Computed values

| formula | space group | case | method | remark | result |
|---|---|---|---|---|---|
| amorphous HfO2 with 6.7 OH per nm², then modified (added HCl: 5.0 per nm²) | - | recoil ejection of HfCl2 from the surface, outward normal recoil direction for the entire HfCl2 unit, held by 4 Hf-O and 1 Hf-Cl bonds to the surface, Hf 1.85 Å below the uppermost atom, 1.19 nm² slab at 0 K | r2SCAN molecular dynamics | not checked against measurements; a learned potential made the glass | estimated kinetic energy of outward center-of-mass motion of escaped HfCl3(OH) for a recoil of 7.519 eV 0.44 eV; estimated kinetic energy of outward center-of-mass motion of escaped HfCl3(OH) for a recoil of 8.178 eV 0.99 eV; estimated kinetic energy of outward center-of-mass motion of escaped HfCl3(OH) for a recoil of 13.63 eV 5.11 eV; estimated kinetic energy of outward center-of-mass motion of escaped HfCl3(OH) for a recoil of 22.71 eV 12.63 eV |
| NiSi | Pnma | aluminum atoms randomly occupying silicon lattice sites, c = 6.2/100 per lattice site, or 12% relative to Si sites only | GGA-PBEsol | - | root-mean-square displacement of atoms from their ideal lattice positions 0.08 Å; maximum principal strain across cells, referenced to the volume-matched perfect crystal, with an uncertainty of up to 2 percentage points 1.0 % |
| CoSi2 | Fm-3m | vacancy-mediated Ir diffusion, initial configuration Ir on Si site plus V(Si), ground-state pair has Ir shifted to the Co site | r²SCAN | not checked against measurements; the host rearranges differently round the pair and the lone vacancy | binding energy of the solute–vacancy pair (positive values mean binding) 0.52 eV |
| the reaction HCO* → CH* + O* on Si-terminated ZrSi2(021) (axes c < a < b) | - | - | optB88-vdW//rev-vdW-DF2 | not checked against measurements | surface reaction energy ΔE, each adsorbate in its own cell -2.03 eV |
| PdAl | P2_13 | C–vacancy defect pair (C_{i}–V_{Al}) | r²SCAN | not checked against measurements | defect formation energy relative to the lowest-energy C site at the Pd-rich limit where a native defect becomes spontaneous 0.19 eV; defect formation energy relative to the lowest-energy C site at the Al-rich limit where a native defect becomes spontaneous 1.77 eV; relative formation energy of C (most stable site = 0) at chemical potentials midway between the two limits 0.98 eV |
| a shorted capacitor of wurtzite AlN (0001) between O-ended IrO2(101) electrodes | - | 8 cation planes thick, rutile IrO2 strained to fit the film, single domain, polarized from bottom to top, with one N vacancy in the outermost layer at the bottom interface, one per 50 Å², neutral cell, planes counted from the interface that the polarization points away from | r2SCAN+rVV10 | not checked against measurements; an electrode reconstructed | layer-resolved defect-induced band shift vs. EF (cation layer 1) -0.30 eV; layer-resolved defect-induced band shift vs. EF (cation layer 2) -0.31 eV; layer-resolved defect-induced band shift vs. EF (cation layer 3) -0.28 eV; layer-resolved defect-induced band shift vs. EF (cation layer 4) -0.23 eV; layer-resolved defect-induced band shift vs. EF (cation layer 5) -0.18 eV; layer-resolved defect-induced band shift vs. EF (cation layer 6) -0.13 eV |
| unmodified TiN (100) surface | - | ordered monolayer of the alcohol C10H5F17O (R-OH → RO* + ½ H2, R = 1H,1H,2H,2H-perfluorodecyl), molecular coverage 3.74 nm⁻², 2 per periodic cell | rev-vdW-DF2 | not checked against measurements | monolayer formation energy per molecule from the uncoated substrate and the vapor (negative values favorable) -1.89 eV; area-normalized reaction energy with respect to the uncoated substrate and the vapor (negative values favorable) -7.1 eV/nm²; work function of the bare surface 3.18 eV |
| a free-standing (010) film of 6 cation layers cut from polar orthorhombic (Pca21) Hf0.5Zr0.5O2 | - | polar axis c, Hf and Zr in alternate planes, 2×1 cell, bare, doped with 1 La for Hf and 1 interstitial H per 53 Å² cell, dopants in the second cation layer | PBEsol on r2SCAN+rVV10 geometries | the same calculation in r2SCAN+rVV10 missed its lab check; the doped film is only metastable with the dopants in the middle; includes a lasting rearrangement of the host with the dopants in the middle | E_seg vs. slab center (negative favors segregation) -0.479 eV per La |
| amorphous In-Zn-O with In:Zn = 1:5 | - | Zn atom (bonded to 4 O at 1.94 to 2.03 Å) (the highest in coupling of 3 such), non-defective cell, melt-quench realization 6 | LAK on r2SCAN geometries | such values missed their lab check; a learned potential made the glass | ⁶⁷Zn NMR quadrupolar coupling parameter C_Q 26.7 MHz |
| (CH3)3CNH2 adsorbed on PF3-precovered Ir(111) with 2.9 PF3 per nm² | - | surface cell area 1.03 nm² | rev-vdW-DF2 | this method missed its lab check on clean surfaces | adsorption energy (negative values indicate binding) -1.69 eV; adsorption energy difference from the bare surface (positive if weaker) -0.12 eV |
| α-quartz SiO2(0001) with 9.7 F per nm² | - | etch step (*O)SiF3 + ClF3(g) → *OClF2 + SiF4(g) (ClF3 breaking the last Si-O back bond; once the site has reacted with 1 HF), 1.44 nm² cell | r2SCAN+rVV10 | - | newly formed O–Cl bond distance in the product state 1.82 Å |
| initially clean, unterminated 4H-SiC(11-20) after adsorbing 11.2 nm⁻² of F | - | removal of one surface atom as SiF3(g), 1.07 nm² surface cell | r2SCAN+rVV10 | not checked against measurements; a rebuilt layer, which a real surface needn't reach; an upper bound | E_removal (easiest site found, any ligands from the surface) 3.98 eV |
| pristine m-ZrO2(-111) | - | ordered monolayer of the sulfonic acid C6H6O3S (R-SO3H → RSO3* + H*, R = phenyl, H* on a surface anion), molecular coverage 4.51 nm⁻², 2 per periodic cell | rev-vdW-DF2 | not checked against measurements | monolayer formation energy per molecule from the uncoated substrate and the vapor (negative values favorable) -2.46 eV; area-normalized reaction energy with respect to the uncoated substrate and the vapor (negative values favorable) -11.1 eV/nm² |
| near-interface Ga dangling bond (three N neighbours) with an extra H, Si3N4 on polar-face GaN | - | 0.6 Å into the GaN from its (0001) gallium-face interface with Si3N4 (interface 1) | HISS | one site in one model; a lower structure may be missing; not checked against measurements | passivation energy ΔE_pass w.r.t. molecular H2 at EF − E_VBM = Eg/2 in GaN (< 0 if exothermic) -0.23 eV |
| a-HfF4 | - | ligand transfer F* + B(CH3)3 → CH3* + BF(CH3)2, which hands CH3 to a top Hf atom (originally bonded to 6 F), 1.39 nm² surface cell | transition-state theory on r2SCAN+rVV10 | this method missed its lab check on barriers; a lower path may exist; one site of one small amorphous model; the products lie above the transition state | log10 r (r in s⁻¹ per free site) from the gas phase at 1 Torr, 150 °C -3.2; log10 r (r in s⁻¹ per free site) from the gas phase at 1 Torr, 250 °C -2.8; log10 r (r in s⁻¹ per free site) from the gas phase at 1 Torr, 350 °C -2.4; log10 of the rate constant (s⁻¹) from the adsorbed state at 150 °C 4.2; log10 of the rate constant (s⁻¹) from the adsorbed state at 250 °C 5.5; log10 of the rate constant (s⁻¹) from the adsorbed state at 350 °C 6.3 |
| rutile GeO2 | P42/mnm | Au on Ge's site, charge -1, spin 1, about D2h symmetry, nucleus: Ge with 6 O at 1.81 to 1.92 Å, 3.47 Å from the atom with the most spin, mean of 4 alike | HSE | - | nuclear quadrupole coupling constant CQ of ⁷³Ge 31.8 MHz; η 0.42; local spin population from Voronoi analysis 0.003 electrons; s-projected spin magnetization within the atom's PAW sphere 0.002 electrons; p contribution to the site's PAW-sphere spin magnetisation 0.002 electrons; atomic d spin population ρd (PAW sphere) 0.001 electrons |
| amorphous In-Ga-Zn oxide (In:Ga:Zn = 5:1:3) | - | O atom (bonded to 3 In; 2.79 Å from the defect) at two interstitial H from a split H2 (charge 0; as one H on metal and a hydroxyl; the metals nearest to either H are Zn at 1.7 Å, Zn at 2.0 Å, In at 2.5 Å, In at 2.6 Å and In at 2.6 Å) | r²SCAN | not checked against measurements; a learned potential made the glass; with the core hole its sign may differ | ΔEB(O 1s, initial state) with respect to the pristine-film O average -0.16 eV; change in the atom's initial-state O 1s binding energy on introducing the defect 0.01 eV |
| Ho-substituted polar orthorhombic ZrO2 with Ho on 12.5% of cation sites and 3.12% of the O sites vacant to compensate it | - | zero external stress, random alloy modelled by one Zr28Ho4O62 SQS | GGA-PBEsol | not checked against measurements; a more distorted form of the stress-free polar phase is lower | bulk modulus (Voigt–Reuss–Hill average) 202 GPa; isotropic aggregate shear modulus, (GV + GR)/2 87 GPa |
| titanium-doped Hf0.5Zr0.5O2 in the polar Pca2_1 phase, Ti on 12.5% of cation sites | - | (001) epitaxial film, biaxial strain of -2%, alloy modelled by one Hf14Zr14Ti4O64 SQS, spatially uniform switching via a tetragonal structure | r2SCAN+rVV10 | this method missed its lab check; real films switch at far lower fields | intrinsic coercive field for forward switching, from the steepest slope of the energy path 16.3 MV/cm; Ec,int from the path's maximum slope, backward direction 15.8 MV/cm |
| Ru(0001)-p(2×2)-O (θ = 1/4, hcp sites) | - | C atom (bonded to 3 H and N; C-N 1.46 Å) of intact adsorbed Hf(NEtMe)4, θ = 0.57 nm⁻² | r2SCAN ΔSCF on r2SCAN+rVV10 geometries | not checked against measurements | initial-state part of the C 1s shift (relative to C bonded to 3 H and N in gaseous Hf(NEtMe)4, a mean over 4 such atoms, after adding the adsorbate-free surface's work function) 1.92 eV |
| RuTi | Pm-3m | O trapped at a vacancy of Ti, O next to 1 Ru and 4 Ti, one Ru atom moved from its own site to a site of Ti, including the vacancy's formation, O taken from O2 gas, removed Ti referred to the pure element | RPBE on rescaled r2SCAN geometries | not checked against measurements | solution energy without ZPE correction 1.16 eV; ZPE-corrected solution energy (ZPE from r2SCAN) 1.20 eV |
| interstitial H in amorphous Sn-Zn oxide (Sn:Zn = 2:1) | - | - | HISS | a learned potential made the glass; not checked against measurements | standard deviation across sites of the minimum activation energy for a single proton jump to another O, in the +1 charge state 0.16 eV |
| MoSSe bilayer in the midpoint stacking of AbA BcB and AbA CaC, layers S-Mo-Se (lower) and Se-Mo-S (upper) counted from the bottom | - | εxx = εyy = -4%, atomic planes listed from the bottom, A/B/C for anions and a/b/c for cations | DFT-LDA | not checked against measurements | total energy minus that of the AbA BcB stacking sequence 13.52 meV per unit cell; spacing of the atomic planes bounding the van der Waals gap 3.323 Å |
| amorphous In-Ga-O with In:Ga = 2:1 | - | O atom (bonded to 1 In and 2 Ga at 1.88 to 2.14 Å), non-defective cell, melt-quench realization 4 | r2SCAN with semicore states | such values missed their lab check; a learned potential made the glass | C_Q(¹⁷O) 3.72 MHz |
| AlN | - | substitutional Pt on the Al site, charge -2, spin 1/2, about C1 symmetry, nucleus: Al with 4 N at 1.80 to 1.91 Å, 3.0 Å from the atom with the most spin | PBEsol on HSE06 geometries | the isotropic part lacks core polarization | ²⁷Al isotropic hyperfine coupling constant 23.1 MHz; ²⁷Al anisotropic hyperfine constant b (A∥ = a + 2b) 1.83 MHz |
| Y at the coincidence interface of Cu(111) with bcc Ta(110) | - | one solute atom per 0.78 nm², matched at 14:10 surface cells, rotated by 10.2°, Ta strained by 3.1% and -2.7% | RPBE | not checked against measurements; an idealized interface, with no sites tried inside the Ta | segregation energy at the most stable site, relative to a substitutional site in bulk Cu (negative = favorable segregation) -0.64 eV |
| intermediate species in the gas-phase formation of Al(GeH2Cl)Cl2 from AlCl3 and GeH2 via insertion | - | spin multiplicity 1, containing both the breaking and the forming bonds | PW6B95-D3(BJ)//ωB97X-D3(BJ) | not checked against measurements | enthalpy relative to the separated reactants at 298 K -124.1 kJ/mol |
| a-InGaZnO4 at a low density of 5.53 g/cm³ | - | O atom (neighbours Ga at 1.90 Å (which has 5 O), In at 2.06 Å (5 O), In at 2.18 Å (6 O)), melt-quench model no. 6, without defects, 1 eV smearing, energy calibration from the experimental ZnO peak position | LAK with a full core hole on r2SCAN geometries | such values missed their lab check; a learned potential made the glass | O K-edge absorption threshold (taken at a cross-section of 0.25 Mb) 531.07 eV; O K-edge XAS centroid (528–548 eV) 538.42 eV; photon energy of the 1st of 4 absorption maxima at the oxygen K edge 532.0 eV; energy position of oxygen K-edge XANES peak 2 of 4 534.5 eV; photon energy at the 3rd of 4 O K-edge absorption maxima 537.8 eV; oxygen K-edge absorption peak energy (4th of 4 peaks) 543.3 eV |
| Ti-site Hf dopant at a head-to-tail 90° domain wall on the (101) plane of tetragonal PbTiO3 | - | DW area 89 Å² per defect, defect charge state 0, frac. coords. (0.5, 0.5, 0.5) in the nonpolar parent cell | r2SCAN on r2SCAN+rVV10 geometries | not checked against measurements; a lower bound | overall barrier to wall passage through the defect, lower-barrier direction 0.179 eV; maximum cumulative energy rise as the domain wall passes the defect, harder direction 0.179 eV; total barrier to moving the same area of domain wall with no defect present 0.047 eV |
| amorphous 2:1:1 indium-gallium-zinc oxide | - | O atom (bonded to 2 In and 1 Zn; to 3 In and 1 Zn without the defect; 3.37 Å from the defect) at an O vacancy (charge +2; the missing O was bonded to 1 In and 2 Ga; nearest metals Ga at 1.7 Å, Ga at 2.2 Å, In at 2.3 Å, Zn at 3.1 Å and In at 3.3 Å) | r²SCAN | not checked against measurements; a learned potential made the glass; includes a lasting rearrangement of the glass; without the cell's charged background, about 0.2 eV higher per unit of positive charge; with the core hole its sign may differ | ΔEB(O 1s, initial state) with respect to the pristine-film O average -0.12 eV; change in the atom's initial-state O 1s binding energy on introducing the defect -0.26 eV |
| germanium-doped cubic BN (space group F-43m), 1.56% B-site substitution, 1.3×10²¹ cm⁻³ | - | neutral dopants arranged periodically, fixed undoped r2SCAN cell, without spin-orbit interaction | r²SCAN | not checked against measurements | EF relative to the CB edge (undoped host, equal number of excess electrons, jellium countercharge) 0.481 eV |
| InP | F-43m | Si on P's site at the In core of the perfect 60° dislocation, Burgers vector 1/2⟨110⟩, line along ⟨110⟩, glide plane (111), core structure: glide set, with a 5/7 ring and a single period, one defect per 16.7 Å of line | dielectric-dependent r2SCAN hybrid on r2SCAN geometries | the same calculation in r2SCAN missed its lab check in Si; includes the potential of a charged line, which depends on the cell | defect–dislocation interaction energy at defect charge q = -1, with attraction counted as positive 0.72 eV |